According to r²SCAN+rVV10 on r²SCAN geometries, cleavage along the (111) plane of RuAl [Pm-3m] (cut between atomic planes 0.86 Å apart, with Ru outermost on one side and Al on the other) (remark: not checked against measurements; r2SCAN probably overstates the clean faces' magnetism) has a relaxed work of separation (both faces together, in the 1×1 cell) of 6.55 J/m², a rigid work of separation (both faces together, unrelaxed) of 6.87 J/m² and a peak traction (in rigid separation, estimated at r2SCAN's peak opening) of 37.7 GPa. According to r²SCAN ΔSCF on r²SCAN+rVV10 geometries, a C atom (in C2H5; bonded to 2 H and C, and to Al of the surface) of reacted ZnEt2 (split into C2H5Zn (on Al) and C2H5 (on Al)) on bare Al(111) (coverage 0.91 per nm²) (remark: its lab check passed, but had no case like this; other products may be lower) has a core-level C 1s binding energy (from the Fermi level, calibrated to one measured line) of 283.11 eV. According to PBEsol on HSE06 geometries, interstitial Ta in monoclinic HfO2 [P21/c] (charge -2, spin 1/2, about C1 symmetry, nucleus: O with 4 Hf at 2.15 to 2.27 Å and 1 Ta at 2.22 Å, 2.22 Å from the atom with the most spin) (remark: this charge is never the stable one) has an isotropic ¹⁷O hyperfine coupling a of -3.33 MHz, an axial ¹⁷O hyperfine coupling b (A∥ = a + 2b) of -1.87 MHz and a net spin on the atom (in its Voronoi cell) of 0.031 electrons. At the RPBE//rev-vdW-DF2 level, CH2NH(ads) → CH2N(ads) + H(ads) on HfSi(210) (Si termination, b < c < a setting) shows an activation barrier from the adsorbed reactant of 1.12 eV and an energy of the transition state relative to the gas-phase reactant of 0.07 eV. At the rev-vdW-DF2//r²SCAN+rVV10 level, the reaction [C2H3O2]* + Ru(tmm)(CO)3 → [C2H3O2]Ru(tmm)(CO)2* + CO (Ru(tmm)(CO)3 = tricarbonyl(trimethylenemethane)ruthenium) at a full inhibitor layer of acetic acid (bound by AcOH → C2H3O2* + ½ H2; 5.6 per nm²) on bare TiN(100) (1.78 nm² cell) (remark: not checked against measurements; from a constrained structure, not a true saddle) shows a transition-state energy (relative to the separated reactants) of 3.95 eV and an activation barrier (from the adsorbed state) of 4.34 eV. At the transition-state theory on optB88-vdW//r²SCAN+rVV10 level, the reaction O-[C3H9Si]* + Si2Cl6 → O-Si(SiCl3)Cl2* + [C3H9Si]Cl at a full inhibitor layer of (dimethylamino)trimethylsilane (bound by SiMe3(NMe2) + H* → SiC3H9* + C2H7N; 0.7 per nm²) on methylated amorphous SiO2 (a model of SiOCH), with 2.8 Si-CH3 and 1.4 OH per nm² (1.45 nm² cell, gas at 10 Pa) (remark: not checked against measurements; an unconfirmed saddle; one patch of a glass that a learned potential made; the slab may have a lower form; with estimated vibrations) shows a log10 of the rate constant of the reaction from the adsorbed state in s⁻¹ (400 °C) of -6.1. At the ωB97M(2) with measured sublimation enthalpies level, the reaction Rh(CH2CHCH2)3(g) + 27/8 (CH3)3CNH2(g) → Rh(s) + 21/4 CH3CH2CH3(g) + 27/8 CH2CNH(g) (remark: the same calculation in ωB97M-V missed its lab check) shows a reaction enthalpy at 298 K of 2.67 eV. According to PBEsol + Landauer transport, Al replacing Ir at an asymmetric grain boundary of CsCl-type IrAl (Σ = 75, boundary planes (3 -4 0) and (2 -11 10), misorientation angle 52.2°) (lowest arrangement found, 2.98 antisite atoms per nm²) (remark: the same calculation in r2SCAN missed its lab check on pure metals' clean boundaries; a lower structure may exist; may not be converged) has a specific resistance of 8.49 fΩ m², a mean electron reflection probability of 73.4 % and a Landauer conductance per area of 0.08647 ×10¹⁵ S/m².